DFT results

PBEsol+D3(BJ) run on Ga8Se5S3, 2D slab finished: electron affinity χ = 3.9 eV
GGA-PBEsol run on AlCl3, Se substituting for Cl (SeCl) in a sheet, +1% in-plane biaxial strain, 4.17% Se doping finished: electron affinity χ = 6.2 eV
HSE run on BiSbTe3 (No. 160), 2D slab, 1L (remark: doubtful) finished: electron affinity χ = 4.2 eV
GGA-PBEsol run on cinnabar HgTe (No. 152), (10-10) surface, 6.5 Å slab finished: electron affinity χ = 4.4 eV; vs expt.: HgTe (F-43m): electron affinity 5.5 eV